Calculations on HNMe2 adsorbed on Si(100)-(2×1), with one Cl on each dimer atom (intact molecule, surface coverage 0.85 nm^-2) with r2SCAN+rVV10 (remark: not checked against measurements) yield an adsorption energy (negative if bound) of -0.27 eV.
Calculations on the reaction HF* + O* → OH* + F* on Mo(111) with harmonic transition-state theory on optB88-vdW//rev-vdW-DF2 (remark: the same calculation in rev-vdW-DF2 missed its lab check on barriers) yield a log10 of the forward rate constant in s⁻¹ (200 °C, per site at unit coverages) of 10.5, a log10 of the forward rate constant in s⁻¹ (300 °C, per site at unit coverages) of 11.0 and a log10 of the forward rate constant in s⁻¹ (400 °C, per site at unit coverages) of 11.3.
Calculations on a N(O) center in monoclinic hafnium oxide (No. 14) (charge +4, at a 3-fold site of O, C1 symmetry, local vibrational mode: the 2nd highest of 2, an asymmetric O-N-O stretch) with HSE06 at r2SCAN's lattice (remark: its lab check passed, but had no case like this) yield a harmonic wavenumber of 1034 cm-1.
Calculations on the reaction Ru(dmbd)(CO)3 → Ru(dmbd)(CO)2* + CO* (Ru(dmbd)(CO)3 = tricarbonyl(2,3-dimethylbutadiene)ruthenium) at a full inhibitor layer of aniline (bound by aniline → C6H6N* + ½ H2; 4.5 per nm²), less one molecule per cell, on clean TiN(100) (in-plane cell area 1.78 nm², pressure of the gas 10 Pa) with transition-state theory on optB88-vdW//r2SCAN+rVV10 (remark: not checked against measurements; the product can fall back, so it assumes a further step that takes 1 s; with estimated vibrations) yield a log10 of the net rate per site in s⁻¹, ignoring competing reactions (150 °C) of -21.6, a log10 of the net rate per site in s⁻¹, ignoring competing reactions (250 °C) of -20.6 and a log10 of the net rate per site in s⁻¹, ignoring competing reactions (350 °C) of -19.9.
With r2SCAN, we obtain for H_O in low-density a-InGaZnO4 (5.53 g/cm³) (Ga–H–Zn bridge in charge state +1, Ga–H 1.63 Å, H–Zn 1.79 Å, min. H···O separation 2.59 Å) (remark: a learned potential made the glass; this method's wavenumbers just missed their lab check) a highest harmonic wavenumber of H of 1669 cm-1 and a Bader charge of H of -0.43 e.
With ωB97X-D3(BJ), we obtain for gaseous SiHFBrI (name: bromofluoroiodosilane) a Br-Si-I angle of 111 degrees, a F-Si-H angle of 109 degrees, a F-Si-I angle of 109 degrees and a H-Si-I angle of 111 degrees.
With DD-PBE0 on HSE06 geometries, we obtain for N on O's site next to N on O's site in wurtzite ZnO (P63mc) (charge -1, spin 1/2, about Cs symmetry, nucleus: Zn with 2 N at 1.95 to 1.96 Å and 2 O at 2.01 Å, 1.95 Å from the atom with the most spin) (remark: the isotropic part lacks core polarization) an isotropic ⁶⁷Zn hyperfine coupling a of -99.6 MHz and an axial ⁶⁷Zn hyperfine coupling b (A∥ = a + 2b) of 10.6 MHz.
Calculations on the electron-induced heterolytic dissociation Mo(C6H6)(CO)2 → Mo(C6H6)(CO)⁻ + CO⁺ in the gas phase with PBE0-D3(BJ)//ωB97X-D3(BJ) (remark: not checked against measurements) yield a thermochemical threshold energy at 0 K of 15.44 eV.
With HSE06 on r2SCAN geometries, we obtain for a Ga atom (neighbours O at 1.83, 1.85, 1.87 and 1.89 Å; nearest metal Ga at 3.07 Å; 4.64 Å from the defect) at an O vacancy (charge +1; the missing O was bonded to 3 Ga; nearest metals Ga at 1.8 Å, Ga at 1.9 Å, Ga at 2.5 Å, Zn at 3.1 Å and Ga at 3.4 Å) in non-crystalline Ga-Zn oxide of metal composition Ga:Zn = 5:1 (remark: not checked against measurements; a learned potential made the glass; this method's Ga and In couplings were 30 to 70% too small in two measured radicals; the isotropic part lacks core polarization; this form is never the stable one in HSE06) an isotropic ⁶⁹Ga hyperfine coupling of 52.6 MHz, a principal ⁶⁹Ga hyperfine value (smallest in size) of 49.6 MHz, a principal ⁶⁹Ga hyperfine value (middle in size) of 49.7 MHz and a principal ⁶⁹Ga hyperfine value (largest in size) of 58.6 MHz.
With r2SCAN, we obtain for an H atom (neighbours Ga at 1.63 Å (which has 4 O), Zn at 1.66 Å (3 O); nearest O at 2.55 and 2.62 Å) at an O vacancy holding one H (charge 0; as H on metal; the missing O was bonded to 2 Ga and 1 Zn; nearest metals Zn at 1.8 Å, Ga at 1.8 Å, Ga at 2.4 Å, Ga at 3.0 Å and Ga at 3.3 Å) in non-crystalline Ga-Zn oxide of metal composition Ga:Zn = 2:1 (remark: a learned potential made the glass; this form is never the stable one in HSE06) a net s spin on the atom (in its PAW sphere) of 0.001 electrons.
With ωB97X-D3(BJ), we obtain for gaseous HfF2(NH3)⁻ (doublet, in loosely held pieces, anion of: amminedifluorohafnium) a Hirshfeld charge on the Hf atom of -0.19 e, a least positive Hirshfeld charge on one F atom of -0.37 e, a most positive Hirshfeld charge on one F atom of -0.35 e, a Hirshfeld spin population on the Hf atom of 0.99 and a Hirshfeld spin population on each F atom of 0.00.
Calculations on a C atom (in C2H8NOSi; bonded to 3 H and N; one of 2 alike) of the adsorbed product of the step O-SiH(NMe2)2* + H2O → O-SiH(NMe2)(OH)* + HNMe2 (earlier: SiH(NMe2)3 binds at O-H and loses NMe2 as HNMe2) on silanol-terminated SiO2 (α-cristobalite, (101) face) with 4.9 single ≡Si–OH sites per nm² (at a coverage of 0.61/nm²) with HSE06 ΔSCF on r2SCAN+rVV10 geometries (remark: not checked against measurements; the product may have lower forms) yield a core-level C 1s binding-energy shift (relative to C bonded to 3 H and N in gaseous SiH(NMe2)3) of 0.20 eV.